a Σ17(410) grain boundary in Cu with C in hole 3
functional: r2SCAN (CP2K, on a learned potential's structure, mesh ang: 28, transmission mesh ang: 130)
GB resistance-area product (RA): 0.519 fΩ m²

Σ3(112) CSL boundary in Cu hosting sulfur in interstitial void no. 1
functional: LDA (CP2K, on a learned potential's structure, grid ry: 600, mesh ang: 28, transmission mesh ang: 130)
GB resistance-area product (RA): 0.635 fΩ m²

S-doped a-Co0.50Si0.50/Si contact sample 2 (dopant on Si site 4, layer 2, coordination: 1 Co + 4 Si)
functional: a tunnelling model on r2SCAN (VASP, relaxed)
log10 of the specific contact resistance in Ω cm²: -9.36

interstitial B in the amorphous film of an a-Ti0.50(Si,Ge)0.50/Si0.5Ge0.5 contact (site 3, 3 Ti, 3 Ge and 1 Si neighbors, sample 3)
functional: r2SCAN (our DFT code, unrelaxed)
ΔE_seg (bulk reference): -1.26 eV
n-SBH change: -0.03 eV

oxygen adsorbed on Co(0001) strained by +2.4%
functional: the mean of r2SCAN and BEEF-vdW
Ead of O at 1/4 ML coverage: -2.70 eV
energy to exchange the top two layers with adsorbed oxygen: 0.00 eV/atom

Ga-doped a-Ti0.50Si0.50/Si contact sample 7 (dopant on Si site 2, layer 2, coordination: 1 Ti + 4 Si)
functional: r2SCAN (VASP, relaxed, force limit: 0.01)
ΔE_seg (bulk reference): -0.79 eV
n-SBH change: 0.113 eV
V_doped − V_undoped: -1.15 Å3

tin impurity occupying silicon site 1 in plane 2, surrounded by 4 Si, at an amorphous Co0.50Si0.50 contact on silicon (sample 4)
functional: DFT-r2SCAN
V_doped − V_undoped: 5.79 Å3
residual ΔE after dopant removal: -0.022 eV
abs(ΔV) remaining after removal of the dopant: 0.65 Å3

interstitial P in the amorphous film of an a-Ti0.62(Si,Ge)0.38/Si0.5Ge0.5 contact (site 1, 4 Ti, 2 Ge and 1 Si neighbors, sample 4)
functional: r2SCAN (VASP, relaxed, k points: 4)
ΔE_seg (bulk reference): -1.19 eV
n-SBH change: 0.058 eV
V_doped − V_undoped: 6.56 Å3

a Σ3(112) grain boundary in Mo with S for its roomy atom and S for its tight atom
functional: DFT-r2SCAN
mean segregation energy ΔE_seg per point defect: -1.48 eV
grain-boundary energy γGB: -3.22 J m-2
excess free volume: 2.32 Å

B in a void of the film (site 2, with 1 Ti and 2 Si as neighbours) at a contact of amorphous Ti0.50Si0.50 on Si, sample 4
functional: HSE06 + SOC
ΔE_seg (bulk reference): -1.02 eV
n-SBH change: 0.310 eV

Σ = 5 (100) twist boundary in tungsten with nitrogen occupying interstice 2
functional: r2SCAN (our DFT code, on a learned potential's structure, coarse mesh)
mean segregation energy ΔE_seg per point defect: -3.33 eV
grain-boundary energy γGB: 2.03 J m-2

arsenic impurity occupying silicon site 1 in plane 2, surrounded by 4 Si, at an amorphous Co0.50Si0.50 contact on silicon (sample 4)
functional: HSE06 + SOC
ΔE_seg (bulk reference): -0.74 eV
n-SBH change: -0.210 eV

adsorbed oxygen on the (0001) face of ruthenium held at a strain of +2% and exposed to 300 L of O2 at T = 600 K
functional: the mean of r2SCAN and BEEF-vdW
differential adsorption energy ΔE_diff of the last O adatoms: -1.63 eV
average adsorption energy per O atom: -2.37 eV

O2 on Rh(111) at zero precoverage
functional: the mean of r2SCAN and BEEF-vdW
activation energy for O2 dissociation: 0.00 eV
O2 dissociative adsorption energy E_ads: -3.86 eV
work function before O2 adsorption: 5.24 eV

Ru (11-23) grain boundary with S at interstitial site 2
functional: DFT-r2SCAN
mean segregation energy ΔE_seg per point defect: -2.34 eV
grain-boundary energy γGB: 0.51 J m-2
excess free volume: 0.610 Å
GB resistance-area product (RA): 0.711 fΩ m²

Na hopping along Si²⁺-O-Si⁴⁺ at a Si(001)/SiO2 interface, model A (across 15: Si-O-Si 142°) with charge +1
functional: HSE06 (CP2K, on relaxed structures, auxiliary basis: admm-tzp, cutoff ry: 2400, force limit: 0.015, mesh: 1)
E_final − E_initial for the jump: 1.11 eV